Formula & Symmetry & Case & Method & Remark & Result \\
\hline
reaction Ir(CH3CH(CH2)CH3)(CO)3* → Ir(CH3C(CH2)CH3)(CO)3* + H* on Al/Ir-terminated IrAl(110) & - & - & rev-vdW-DF2 & this method puts whole depositions too far uphill & reaction energy (each species adsorbed separately) -0.18 eV \\
isolated Si⁰–Mo⁰ atom pair & - & lowest state found, E(AB) − E(A) − E(B) & scalar-relativistic Hartree-Fock & not checked against measurements & interaction energy (1.1 Å apart) 71.78 eV; interaction energy (1.2 Å apart) 46.86 eV; interaction energy (1.3 Å apart) 30.34 eV; interaction energy (1.4 Å apart) 19.83 eV; interaction energy (1.5 Å apart) 13.06 eV; interaction energy (1.6 Å apart) 8.606 eV \\
amorphous In-Ga-Zn oxide (In:Ga:Zn = 4:2:3) & - & Ga atom (bonded to 4 O; 3.52 Å from the defect) at an O vacancy holding one H (charge +1; as H on metal; the missing O was bonded to 3 In; nearest metals In at 2.0 Å, In at 2.5 Å, Zn at 2.8 Å, In at 2.9 Å and In at 3.3 Å) & LAK on r²SCAN geometries & such values missed their lab check; a learned potential made the glass; the sign means little, as η is near 1 & quadrupole coupling C_Q of ⁷¹Ga 15.3 MHz \\
gaseous Si(SiH3)Cl2 & - & name: dichloro(silyl)silicon & ωB97X-D3(BJ) & - & Hirshfeld charge on the central Si atom 0.19 e; Hirshfeld charge on the silyl ligand 0.04 e; Hirshfeld charge on each Cl atom -0.12 e; Hirshfeld spin population on the central Si atom 0.66; Hirshfeld spin population on the silyl ligand 0.14; Hirshfeld spin population on each Cl atom 0.10 \\
BF$_{3}$ on the 2×1 Si(100) surface, each dimer half NH$_{2}$- and half H-terminated, with the NH$_{2}$ ends all on one side of the row & - & not dissociated, surface concentration 0.85E14 cm-2 & r²SCAN+rVV10 & - & shortest bond from adsorbate B to surface N 1.61 Å; largest change in B-F bond length on adsorption 0.083 Å \\
aqueous reaction HF + H16OSi10 (SMILES O[SiH]1[SiH]2[SiH2][SiH]3[SiH2][SiH]([SiH2]2)[SiH2][SiH]1[SiH2]3) → H15FOSi10 (SMILES O[Si]1(F)[SiH]2[SiH2][SiH]3[SiH2][SiH]([SiH2]2)[SiH2][SiH]1[SiH2]3) + H2 & - & undissociated solutes at 1 mol L⁻¹ in pure water, no explicit solvent molecules & ωB97M-V/SMD//B3LYP-D4 & checked against only a few measurements; the continuum hydrates HF too weakly & Gibbs energy of reaction at 25 °C -106.8 kJ/mol; electronic energy of reaction -104.2 kJ/mol \\
cubic Ta & #229 & (110) biaxial tension, equal in-plane strains, zero out-of-plane normal stress & r²SCAN & not checked against measurements; in r2SCAN an instability sets in before the peak & ideal biaxial strength (first peak of the true stress) 15.9 GPa; engineering biaxial strain at the peak stress 12 %; ratio of the ideal strength to the biaxial modulus 0.056 \\
cubic C & #227 & $\mathrm{Au_{i}}$ defect & DD-RSH-CAM & a lower state may be missing; not converged with the cell's size; spin-orbit coupling matters here, and is left out; less sure for a partly filled d or f shell; a charge may not be stable; the guest may have taken a host atom's site; this method missed its lab check & transition level above valence band (+1/0) 3.29 eV; transition level below conduction band (+1/0) 2.27 eV; transition level above valence band (0/-1) 3.30 eV; transition level below conduction band (0/-1) 2.25 eV \\
amorphous multicomponent oxide with In, Ga and Zn cations in a mole ratio of 3:1:2 & - & O atom (bonded to 1 In, 1 Ga and 1 Zn at 1.85 to 2.16 Å), defect-free, melt-quenched sample 7 & r²SCAN with semicore states & such values missed their lab check; a learned potential made the glass & quadrupole coupling C_Q of ¹⁷O 4.52 MHz \\
AlAs & - & $\mathrm{In_{Al}}$ defect, defect conc. 1E20/cm³, charge 0 & HSE06 (partly with r²SCAN force constants) + T-matrix and Boltzmann transport & the same calculation in r2SCAN missed its lab check & mean phonon-defect scattering rate from the force-constant change alone (0.5 THz) 0.00094 ns⁻¹; mean phonon-defect scattering rate from the force-constant change alone (1 THz) 0.019 ns⁻¹; mean phonon-defect scattering rate from the force-constant change alone (1.5 THz) 0.18 ns⁻¹; mean phonon-defect scattering rate from the force-constant change alone (2 THz) 1.7 ns⁻¹; mean phonon-defect scattering rate from the force-constant change alone (3 THz) 27 ns⁻¹; mean phonon-defect scattering rate from the force-constant change alone (4 THz) 11 ns⁻¹ \\
cubic Al$_{3}$Sc & #221 & $\mathrm{Ti_{Sc}}$ defect & r²SCAN + defect scattering theory & not checked against measurements & residual resistivity in the dilute limit 2.37 μΩ cm per at.% \\
gaseous SiMe(NH2)2 & - & name: diamido(methyl)silicon & CCSD(T)//ωB97X-D3(BJ) & not checked against measurements & vertical ionization energy 6.80 eV; adiabatic ionization energy 5.42 eV; vertical electron affinity 0.26 eV; adiabatic electron affinity 0.82 eV; anion vertical detachment energy 1.67 eV \\
non-polar orthorhombic (Pbcn) Hf0.5Zr0.5O2 with Ti on 6.25% of the cation sites & - & clamped to the polar phase's (001) plane at -1% biaxial strain, in its own lowest orientation, one quasi-random Hf15Zr15Ti2O64 cell & HSE06 on r²SCAN+rVV10 geometries & not checked against measurements & highest filled level relative to the polar Pca21 film's (aligned at the anions) -0.40 eV; lowest empty level relative to the polar Pca21 film's (aligned at the anions) 0.13 eV \\
single oxygen vacancy with 2 extra H near the amorphous SiO$_{2}$/amorphous InGaZnO$_{4}$ heterointerface (model 2) & - & a-InGaZnO$_{4}$ side of interface 1, d = 6.6 Å & HSE & one site in one model; a nearby site is lower; a lower state of another sort isn't counted; a lower structure may be missing; the passivant doesn't stay bonded at the defect; includes a wider rearrangement of the stack; an unsure charge correction; not checked against measurements & binding energy (positive if bound) relative to 2 free H atoms (Fermi level at the VBM of amorphous InGaZnO4) 13.97 eV; binding energy (positive if bound) relative to 2 free H atoms (Fermi level at mid-gap of amorphous InGaZnO4) 11.35 eV \\
single Zn interstitial in H-free a-SiOC containing 9% C & - & E$_{F}$ − E$_{VBM}$ = E$_{g}$/2 & r²SCAN & not checked against measurements; the glass is a bond-switching model; no lower charge was tried & most stable charge state 0.00 e \\
wurtzite AlN alloyed with Mg and Zr at 8.33% and 8.33% of the cation sites, respectively & - & (0001) film, biaxial strain ε = +3%, one quasi-random cation arrangement in an Al$_{40}$Mg$_{4}$Zr$_{4}$N$_{48}$ cell & r²SCAN & the same calculation in r2SCAN+rVV10 missed its lab check & electromechanical coupling kt² 23.1 % \\